bare TiN(100) vs. a-SiO2, σ(OH) = 4.1 nm⁻², initial uptake of MoCl5 after the inhibitor butyltrihydroxysilane (100 Pa; a full layer wherever it stays), p_precursor = 10 Pa | transition-state theory on optB88-vdW//r²SCAN+rVV10 (no better than guessing on published processes) (remark: r2SCAN+rVV10 missed its lab check on sticking probabilities; first steps on ideal surfaces, not a film's selectivity; one patch of a glass that a learned potential made; the slab has a lower form; this approach missed its lab check on selectivity; uptake on SiO2 is rough; uptake on TiN(100) is rough) | log10 of the uptake rate ratio, TiN(100) versus SiO2, 250 °C: -49.3 | log10 of the uptake rate ratio, TiN(100) versus SiO2, 400 °C: -38.7